Calculated properties

1. h-BN, H<sub>i</sub>–B<sub>N</sub> pair, at the measured lattice, charge 0, Cs symmetry, atom: the defect's H, with 2 B as neighbours: r2SCAN Einstein frequency along the stiffest axis (all other atoms fixed) 2267 cm^-1, Einstein wavenumber along the intermediate principal axis (all other atoms fixed) 1404 cm^-1, lowest vibrational wavenumber from the single-atom partial Hessian (all other atoms frozen) 755 cm^-1
2. cubic diamond (C), N<sub>C</sub>–As<sub>C</sub> pair, charge +1, Cs symmetry, atom: the defect's N, with 2 C and 1 As as neighbours: RPBE at r²SCAN's lattice Einstein frequency along the stiffest axis (all other atoms fixed) 1035 cm^-1